Calculations on MoPd₃Cu₂H (space group P4/mmm, #123) with DFT-r2SCAN yield a cell volume per atom of 12.2 Å^3/atom.